{"compound": "substitutional Zn at the Nb site 1.2 Å below the Si-terminated NbSi2(10-12) surface", "method": "BEEF-vdW on rescaled rev-vdW-DF2 geometries", "remark": "the same calculation in rev-vdW-DF2 missed its lab check on pure metals", "E_sub (Zn replacing Nb, solid Zn and Nb as references) [eV]": 1.78, "segregation energy relative to the equivalent site 4.1 Å below the surface (negative if this site is favored) [eV]": -1.91}
{"compound": "amorphous In-Ga-Zn-O (In:Ga:Zn = 1:3:2)", "system": "Ga atom (neighbours O at 1.89, 1.90 and 1.91 Å; nearest metal Zn at 2.99 Å; 1.64 Å from the defect) with the most spin in its sphere at an O vacancy (charge +1; the missing O was bonded to 1 In, 1 Ga and 2 Zn; nearest metals Ga at 1.6 Å, Zn at 1.9 Å, Zn at 2.3 Å, In at 2.7 Å and Ga at 3.5 Å)", "method": "LAK on r2SCAN geometries", "remark": "a learned potential made the glass; this form is never the stable one in HSE06", "l = 0 component of the spin population in the atom's PAW augmentation sphere [electrons]": 0.145, "p-projected spin density integrated over the atomic PAW sphere [electrons]": 0.118, "local d spin magnetization in the PAW sphere [electrons]": 0.003}
{"compound": "one Ne atom on free-standing monolayer h-BN with a six-atom hole (one ring) whose 6 rim atoms each carry one H", "system": "at the penetration transition state", "method": "HSE06-D3(BJ) on r2SCAN+rVV10 geometries", "calculated electronic bandgap at the Gamma point (periodic sheet, 72 atoms) [eV]": 5.70}
{"compound": "4H-SiC", "space_group": "No. 186", "system": "substitutional Au on the Si site, Si_h site, net magnetic moment 2 μB when the charge is -1 and 1 μB when it is -2", "method": "HSE", "remark": "such barriers missed their lab check, and real ones can be far lower", "Marcus barrier for electron capture in charge state -1 [eV]": 0.53}
{"compound": "cleavage of the SiF(NH2)2–F bond in gas-phase SiF2(NH2)2", "method": "PBE0-D3(BJ)//ωB97X-D3(BJ)", "remark": "not checked against measurements", "bond dissociation energy (BDE) at 0 K [eV]": 6.80}
{"compound": "N substituting for O near the a-HfO2/a-In3GaZn2O8 interface", "system": "6.4 Å from interface 1 on the amorphous In3GaZn2O8 side", "method": "r²SCAN", "remark": "one site in one model; shallow levels aren't counted; includes a wider rearrangement of the stack", "stable charge state q at E_F = E_V (amorphous In3GaZn2O8) [e]": 3, "q at E_F = E_CBM of amorphous In3GaZn2O8 [e]": -1}
{"compound": "CH3 on the Al-precovered (12.8 atoms nm⁻²), Al/Ni-terminated NiAl(110) surface", "system": "surface cell area 0.94 nm²", "method": "rev-vdW-DF2", "remark": "this method missed its lab check on clean surfaces; the surface itself rearranges", "adsorbate binding energy (negative = attractive) [eV]": -2.32, "ΔE_ads relative to the clean surface (positive = weaker adsorption) [eV]": -0.64}
{"compound": "gaseous VCl3(SH)⁺", "system": "singlet, cation of: trichloro(sulfanyl)vanadium", "method": "ωB97X-D3(BJ)", "largest Cl–V–S bond angle [degrees]": 109}
{"compound": "B2 PdAl", "space_group": "No. 221", "method": "r2SCAN + SOC + Boltzmann transport", "remark": "the same calculation in r2SCAN missed its lab check", "ρ_ph(295 K) [μΩ·cm]": 7.46, "ρ_ph(373 K) [μΩ·cm]": 9.59, "ρ_ph(673 K) [μΩ·cm]": 17.6}
{"compound": "180° polarization domain wall on (31-40) in wurtzite-structure GaN", "system": "kinked IDB*, kink spacing 3½ cells, migrating by kink motion, -1% biaxial strain perpendicular to the polar axis", "method": "GGA-PBEsol", "remark": "not checked against measurements", "domain wall energy per unit area [mJ/m²]": 377.2, "areal energy barrier for rigid domain-wall motion by one step [mJ/m²]": 160.0, "polarization change across the domain wall [μC/cm2]": 275.6}
{"compound": "entrance-channel complex of the gas-phase MoO2I2 + HCHO → Mo(HCOO)(OH)I2 addition", "system": "S = 0", "method": "ωB97X-D3(BJ)", "entropy minus the summed entropies of the isolated reactants, all at 1 bar and 298 K [J/(mol K)]": -146.0, "Mo–O distance for the extra bond between the two reactants [Å]": 2.56, "Mayer bond order (MBO) of the additional Mo–O bond linking the reactants": 0.19, "total Hirshfeld charge of the reactant 1 fragment [e]": -0.13}
{"compound": "clean Si(001)-2×1", "system": "gain peak (mostly the As-H stretch of AsH2 bonded to Si) in the infrared difference spectrum (after less before, reacting groups only, field normal to the surface, 20 cm-1 line width) of the step AsH3(g) → AsH2* + H* (at neighbouring atoms of two dimers in one row (bare Si and bare Ge)), 2.4 nm² cell", "method": "r2SCAN+rVV10", "remark": "the product may have lower forms", "harm. freq. [cm-1]": 2154}
{"compound": "H interstitial near the amorphous SiO2/amorphous InGaZnO4 interface", "system": "within amorphous InGaZnO4, 4.0 Å off interface 2, attached to 1 O in charge state q = +1, to 1 Ga in charge state q = -1, electron chemical potential at the VBM of a-InGaZnO4, H2 molecules as reference", "method": "r²SCAN", "remark": "one site in one model; its depth differs with its charge; not checked against measurements", "formation energy for a defect charge of +1 [eV]": -2.29}
{"compound": "β-Si3N4", "system": "substitutional Hf on the Si site, charge -1, spin 1/2, about Cs symmetry, nucleus: Si with 4 N at 1.72 to 1.74 Å, 4.6 Å from the atom with the most spin", "method": "DD-PBE0 on HSE06 geometries", "net unpaired spin inside the atomic Voronoi polyhedron [electrons]": 0.020}
{"compound": "melt-quenched amorphous InGaZnO4 (quench rate 3 K/ps)", "system": "O atom (bonded to 1 In, 1 Ga and 1 Zn at 1.81 to 2.17 Å), quenched structure 4, no defects", "method": "r2SCAN with semicore states", "remark": "such values missed their lab check; a learned potential made the glass", "¹⁷O quadrupole coupling C_Q (eQV_zz/h) [MHz]": 5.70}
{"compound": "gaseous LaCl3(SMe2)", "system": "name: trichloro(dimethyl sulfide)lanthanum", "method": "binary-encounter-Bethe (BEB) theory on Hartree-Fock orbitals with an ωB97M-V threshold", "remark": "not checked against measurements; Hartree-Fock's electronic state may differ from DFT's", "σ_ion (total, electron impact, 12 eV) [Å²]": 0.367, "σ_ion (total, electron impact, 15 eV) [Å²]": 3.47, "σ_ion (total, electron impact, 20 eV) [Å²]": 8.89, "σ_ion (total, electron impact, 30 eV) [Å²]": 16.0, "σ_ion (total, electron impact, 50 eV) [Å²]": 21.9, "σ_ion (total, electron impact, 70 eV) [Å²]": 23.0}
{"compound": "adsorbate-free Mo(110) surface", "system": "ordered monolayer of the thiol C11H22S (R-SH → RS* + ½ H2, R = undec-10-enyl), 4.09 × 10¹⁴ molecules/cm², 2 per cell", "method": "r2SCAN+rVV10 on rev-vdW-DF2 geometries", "remark": "this kind of calculation missed its lab check; such changes were mostly too negative", "work function change upon coating [eV]": -1.74}
{"compound": "substitutional Cl at the O site in a-InGaZnO with In:Ga:Zn = 1:1:2", "system": "site-averaged", "method": "r²SCAN", "remark": "a learned potential made the glass; not checked against measurements; some of its traps are shallow in r2SCAN, and may ionise in a larger cell", "charge-state transition level (+/-) under the CBM [eV]": -0.98}
{"compound": "interstitial H in amorphous In-Ga-Zn oxide (In:Ga:Zn = 1:4:1)", "system": "mean over sites", "method": "HSE", "remark": "a learned potential made the glass; not checked against measurements; leaves out levels buried in the valence band, so may be too shallow; some of its traps are shallow in r2SCAN, and may ionise in a larger cell", "filled Kohn-Sham defect level relative to the conduction band minimum (charge -1, as a hydroxyl beside two trapped electrons) [eV]": -1.34}
{"compound": "the aqueous cleavage of the Si-O bond of Si(CH2NH2)(OH)2-OSiH3 (a cluster model of a low-k film or a silane's monolayer) by HF2⁻", "system": "3 further explicit waters, etchant at 1 mol/L, associative path", "method": "ωB97M-V/SMD//B3LYP-D4", "remark": "this method missed its lab check", "reactant-complex free energy at 25 °C, referenced to the free reactants [kJ/mol]": -36.1, "ΔG_TS1 relative to the sum of the isolated reactants (Si–F bond making, T = 25 °C) [kJ/mol]": -22.0, "free energy of the adduct intermediate relative to the isolated reactants at 25 °C [kJ/mol]": -42.6, "ΔG(isolated reactants → transition state 2) for cleavage of the Si–O bond at 25 °C [kJ/mol]": 6.3, "Gibbs energy ΔG of the post-reactive complex relative to the reactants at infinite separation (25 °C) [kJ/mol]": -20.6}
{"compound": "cubic Y2O3", "system": "substitutional Sb on the Y site, Wyckoff 8a site, 6-fold coordinated by O, mean neighbour distance 2.28 Å", "method": "r2SCAN with HSE06 band edges", "zero-phonon transition energy for electron capture by the q = +1 defect [eV]": 2.92, "reorganisation energy λ for electron capture by a centre of charge +1 [eV]": 1.19, "mean phonon energy E_ph for capture of an electron by the +1 charge state [meV]": 55, "Huang–Rhys factor (lower bound) for electron capture in the +1 charge state": 21.6, "classical barrier height E_b for radiationless electron capture at defect charge +1 [eV]": 0.62, "PL FWHM (300 K, electron capture, initial charge +1) [eV]": 0.68}
{"compound": "dissociation of adsorbed NH into adsorbed H and N on Cu(111)", "method": "rev-vdW-DF2", "d_TS(N-H), breaking bond [Å]": 1.69, "imaginary frequency of the transition state (magnitude, rigid slab) [cm-1]": 1009, "net Bader charge of the adsorbate at the transition state [e]": -0.88, "ΔZPE‡ (forward) [eV]": -0.18}
{"compound": "Cu solute at the (10-11)[1-210] symmetrical tilt grain boundary in hcp Ru", "system": "areal solute density 1/0.66 nm⁻²", "method": "GGA-PBEsol", "remark": "the same calculation in r2SCAN missed its lab check", "min E_seg vs. substitutional solute in bulk Ru (E_seg < 0: segregation favored) [eV]": -0.55}
{"compound": "substrate-free HfO2 film 5 cation layers thick, cut parallel to the (111) plane of the non-polar Pbcn crystal", "system": "2 adsorbed H2O per face per 48 Å² surface unit cell, indices based on a 4.9 × 5.7 × 5.2 Å unit cell", "method": "one-shot HSE06 on r2SCAN+rVV10 orbitals and geometries", "remark": "not checked against measurements; sensitive to the arrangement of H", "ionization potential change ΔI compared with the bare slab (bulk valence band top to vacuum level, both faces averaged) [eV]": -0.10}